DFT results

Within GGA-PBEsol, Sr2GaNbO6 [I4/m] (remark: doubtful) is found to have a conduction-band effective mass of 1.56 m0. Within HSE06 hybrid DFT, rhombohedral CdBaS2O8 [R-3] is found to have a conduction-band effective mass of 0.59 m0.